| compound | space group | method | density ρ [g/cm3] | E_hull (compound itself excluded from the hull) [meV/atom] |
|---|---|---|---|---|
| AcCl2F | No. 194 | rev-vdW-DF2 | 5.12 | 43 |